Formula; Symmetry; System; Functional; Two-signed Seebeck coefficient at 600 K [μV/K]
CdSb2; I4122; temperature: 600, bands: hse06, doping: 19; Boltzmann transport in two models of scattering (r2SCAN's bands fitted to HSE06's, with spin-orbit coupling); -31
LuBi; P-6m2; temperature: 600, bands: hse06, doping: 20; Boltzmann transport in two models of scattering (r2SCAN's bands fitted to HSE06's, without spin-orbit coupling); 36
orthorhombic Si2W; No. 70; -; Boltzmann transport in two models of scattering (r2SCAN's bands fitted to HSE06's, with spin-orbit coupling); 67
orthorhombic BiInNaSb3; No. 62; temperature: 600, bands: hse06, doping: 19; Boltzmann transport in two models of scattering (r2SCAN's bands fitted to HSE06's, with spin-orbit coupling); 0.0
monoclinic HgPbS; No. 11; temperature: 600, bands: hse06, doping: 20; Boltzmann transport in two models of scattering (r2SCAN's bands fitted to HSE06's, with spin-orbit coupling); 117
rhombohedral GeTe; -; -; Boltzmann transport in two models of scattering (r2SCAN's bands fitted to HSE06's, with spin-orbit coupling); 48
tetragonal SnTe3Tl4; No. 140; temperature: 600, bands: hse06, doping: 21; Boltzmann transport in two models of scattering (r2SCAN's bands fitted to HSE06's, with spin-orbit coupling); -31